DFT results

(100) tetragonal intermetallic MgAgCu₂ surface [I4/mmm], 3.8 Å film by HSE06 (remark: doubtful) -> workfunction 3.91 eV
(100) monoclinic intermetallic Fe₆Ga₂Al surface [C2/m], 5.9 Å film by PBEsol -> workfunction 3.98 eV
CaIn2 [P63/mmc], (11-20) surface, 9.7 Å film by vdW-DF -> workfunction 3.52 eV
(10-10) hexagonal intermetallic MgScCu₂ surface [P6₃/mmc], 3.8 Å film by r2SCAN+rVV10 -> workfunction 3.41 eV
(11-20) rhombohedral intermetallic BaCa₂Zn₂Ga₂ surface [R-3m], 11.4 Å film by HSE06 -> workfunction 3.20 eV
(11-20) rhombohedral intermetallic RuNi₂Cu₂ surface [R-3m], 7.7 Å film by r²SCAN -> workfunction 4.45 eV
(010) orthorhombic intermetallic MnPt₂Zn₈ surface [Immm], 10.5 Å film by r²SCAN (remark: not the ground state) -> workfunction 4.39 eV
SrAl2 [P6/mmm], (11-20) surface, 6.9 Å film by r²SCAN -> workfunction 3.59 eV
tetragonal barium nickel oxide (Ba₂NiO₄) [I4/mmm], (001) surface, 19.3 Å film by PBEsol -> workfunction 3.09 eV
tetragonal titanium vanadium arsenide (TiVAs) [P4/nmm], (100) surface, 8.9 Å film by HSE06 -> workfunction 3.88 eV
(10-10) hexagonal intermetallic Ca₃PtGa₃Sn₂ surface [P-62m], 6.2 Å film by HSE06 -> workfunction 3.64 eV
tetragonal gadolinium cobalt aluminum germanide (Gd₂CoAl₄Ge₂) [I4/mmm], (001) surface, 9.7 Å film by HSE06 -> workfunction 2.55 eV
intermetallic Mg₆MnGa₂, slab cut parallel to the (10-10) plane, about 14 Å thick (on the ordered crystal's own axes), with Sn for the outermost Ga by HSE06 (remark: doubtful) -> workfunction 3.96 eV
hexagonal iron cobalt silicide (FeCoSi) [P-62m], (10-10) surface, 20.3 Å film by PBEsol -> workfunction 4.66 eV
(110) orthorhombic intermetallic Hf₃TaNi₂ surface [Fmm2], 6.6 Å film by PBEsol -> workfunction 3.97 eV
(11-20) hexagonal scandium polonide surface [P6₃/mmc], 4.0 Å film by PBEsol -> workfunction 3.73 eV
AuAg4, (10-11) film, about 10 Å thick ({733} on the underlying cubic axes) by r²SCAN -> workfunction 4.30 eV
MgYNi2Ga2 [P-3m1], (10-10) surface, 3.6 Å film by vdW-DF2 -> workfunction 4.52 eV
intermetallic IrCoCuAl, slab cut parallel to the (110) plane, about 8 Å thick, with Ru for the outermost Al by SCAN+rVV10 (remark: doubtful) -> workfunction 5.19 eV
monoclinic niobium titanium carbide (Nb₂TiC₃) [C2/m], (010) surface, 9.3 Å film by r2SCAN+D3(BJ) -> workfunction 3.74 eV
(11-20) trigonal intermetallic Nb₄V₂Mo₃ surface [P-3m1], 6.7 Å film by r2SCAN+SOC -> workfunction 4.67 eV
Ti5V3C2N2 [Cm], (010) surface, 10.2 Å film by r2SCAN+rVV10 -> workfunction 3.94 eV
(100) tetragonal intermetallic YAu₂Ga₂ surface [I4/mmm], 4.0 Å film by HSE06 -> workfunction 4.44 eV
(010) orthorhombic intermetallic Zr₄Co surface [Ibam], 6.3 Å film by PBEsol -> workfunction 3.61 eV
SrCo2Ga2, (100) film, about 10 Å thick, with Al for the outermost Ga by PBEsol -> workfunction 3.36 eV
Ba2N2At [C2/c], (010) surface, 4.4 Å film by PBEsol -> workfunction 2.17 eV
(110) tetragonal intermetallic Ti₃Ru₂Pt surface [P4/mmm], 6.6 Å film by r²SCAN -> workfunction 4.45 eV
CeCo2Ge2 [I4/mmm], (100) surface, 8.0 Å film by PBEsol+SOC -> workfunction 4.13 eV
cubic barium calcium iron oxide (Ba₂CaFeO₆) [Fm-3m], (110) surface, 11.5 Å film by PBEsol -> workfunction 4.99 eV
ZrPdSn [Pnma], (010) surface, 6.8 Å film by PBEsol -> workfunction 4.43 eV
cubic lithium nickel silicide (LiNi₂Si) [Fm-3m], (110) surface, 3.9 Å film by HISS -> workfunction 3.90 eV
(110) orthorhombic intermetallic La₂AgCu surface [Pmc2₁], 11.0 Å film by BEEF-vdW -> workfunction 3.88 eV